crystal; space group; case; measured; method; result
orthorhombic VOS; Cmmm, No. 65; -; -; GGA-PBE; E_form -1.63 eV/atom
orthorhombic ordered Ga0.5Al0.5BAs2; Pmm2, No. 25; -; -; LDA; harmonic average of the effective mass of holes over crystal directions 0.750 m_0
Sr2TiNbO6; P4/mmm; -3% biaxial strain in the (001) plane; -; MACE-MPA-0 (machine-learned potential); "ΔE vs. the undeformed cell 29.65 meV/atom; direction-averaged in-plane stress σ_ip (positive for tension) -13.10 GPa"
ScAg4; I4/m; at 6 GPa; ScAg4 (MoNi4 type (D1a), I4/m) at ambient pressure: a = 6.574, c = 4.069 Å (powder); GGA-PBEsol; "a 6.420 Å; c 3.975 Å; crystallographic density D_x 9.659 g/cm^3; mean NN distance 2.837 Å; shortest Sc–neighbor distance in the first coordination shell 2.844 Å; d_max from Sc to its first coordination shell 2.871 Å"
GaAlAs2; Cm; +2% biaxial strain in the (001) plane; -; LDA; harmonic average of the effective mass of holes over crystal directions 0.138 m_0
diamond (C); -; -2% equibiaxial strain in (001); unstrained C (diamond, Fd-3m): band gap 5.5 eV (bulk); RPBE; computed energy gap 3.89 eV
cubic ZnNiZr6; Pm-3, No. 200; uniaxially strained by +0.8% along [111]; -; GGA-PBEsol; "a 5.375 Å; crystallographic density D_x 7.181 g/cm^3; mean NN distance 2.734 Å; shortest Zn–neighbor distance in the first coordination shell 3.003 Å; d_max from Zn to its first coordination shell 3.024 Å; strain averaged over the two transverse directions -0.357 %"
tetragonal Bi2Pt; I4/mmm, No. 139; -1% equibiaxial strain in (001); -; optB88-vdW; "electronic DOS in a window of about ±0.2 eV centered on the Fermi energy 0.471 states/eV per atom; ΔE vs. the undeformed cell 1.376 meV/atom; direction-averaged in-plane stress σ_ip (positive for tension) -0.962 GPa"
trigonal AlYN2; P-3m1, No. 164; -; -; PET-OMat-S (machine-learned potential); "arithmetic mean of the Voigt and Reuss shear moduli 96.46 GPa; Young's modulus E in the Hill approximation 245.0 GPa; c11 317.1 GPa; c12 129.4 GPa; c13 72.85 GPa; c33 415.2 GPa"
monoclinic Nb2ZnCdSe7; C2, No. 5; constrained to the CdZnNb2S7 lattice; -; GGA-PBE; computed smallest valence-to-conduction band gap at the same k-point 0.244 eV
trigonal Mo2Nb; P-3m1, No. 164; under +3% shear between [1-100] and [0001]; -; PET-OMat-S (machine-learned potential); "ΔE vs. the undeformed cell 4.634 meV/atom; shear stress component 2.995 GPa"
rhombohedral IrMnCa3O6; R-3c, No. 167; -; -; PBE+U; E_form -2.52 eV/atom
Pb3In5; C222; -; -; LDA; electronic DOS in a window of about ±0.2 eV centered on the Fermi energy 0.502 states/eV per atom
cubic TlLi; Fd-3m, No. 227; constrained to the LiCd lattice; -; GGA-PBEsol; "electronic DOS in a window of about ±0.2 eV centered on the Fermi energy 0.166 states/eV per atom; c11 66.68 GPa; c12 71.99 GPa; c44 28.67 GPa"
monoclinic Cr8MnMg3O16; Cm, No. 8; -; -; PBE+U; "a 10.39 Å; b 6.023 Å; c 10.39 Å; β angle of the conventional unit cell 109.1 °"
InBiSb4Se6Te3; -; sheet; -; HSE06@PBE; computed smallest valence-to-conduction band gap at the same k-point 1.295 eV